Simulation summary

Ti5Co (space group P4/mmm) by BEEF-vdW => N(E) within ~0.2 eV of EF 1.318 states/eV per atom, maximum spin magnetic moment on a single atom 0.000 Bohr magnetons
Mo₄HfTa (space group P3̄m1) by LDA => N(E) within ~0.2 eV of EF 0.697 states/eV per atom
ordered Mo₀.₂₅W₀.₇₅ (space group Immm) by r2SCAN+SOC => N(E) within ~0.2 eV of EF 0.422 states/eV per atom, average electron speed at the Fermi level 7.242 10⁵ m/s
ZnVTi₂ (space group P4/mmm) by optB88-vdW => N(E) within ~0.2 eV of EF 1.397 states/eV per atom, average electron speed at the Fermi level 2.536 10⁵ m/s
SnInTi (space group Cmcm) by r²SCAN => N(E) within ~0.2 eV of EF 0.538 states/eV per atom
Ga₃AgSc₂ (space group Pmm2), P = 8 GPa by r²SCAN => N(E) within ~0.2 eV of EF 0.494 states/eV per atom
NbZr₂HfN₄ (space group I4/mmm) by TM => N(E) within ~0.2 eV of EF 0.391 states/eV per atom
In₂CuPd (space group Fm3̄m) by HSE12s => N(E) within ~0.2 eV of EF 0.174 states/eV per atom, average electron speed at the Fermi level 15.77 10⁵ m/s